{"compound": "W3Mo2(100) surface", "space_group": "C2/m, No. 12", "system": "13.0 Å film", "method": "r2SCAN meta-GGA", "remark": "doubtful: it includes the strain energy of another functional's geometry", "specific surface energy [J/m^2]": 3.68}
{"compound": "B2NP", "space_group": "R3m, No. 160", "system": "neutral v_N defect, 28-atom cell", "method": "GFN1-xTB (tight binding)", "remark": "doubtful", "computed widest DOS gap near the Fermi level EF [eV]": 1.373}
{"compound": "SnGe5Si2", "space_group": "P3m1, No. 156", "system": "Sb_Sn defect, 1 in 4", "method": "GFN1-xTB (tight binding)", "near-Fermi-level density of states (DOS, window half-width ≈ 0.4 eV) [states/eV per atom]": 0.204}
{"compound": "Mg4SnSi3N8", "space_group": "C2, No. 5", "method": "DFT (PBE)", "lattice parameter along the a axis [angstrom]": 6.646, "lattice parameter b [angstrom]": 8.402, "unit cell dimension c [angstrom]": 6.655}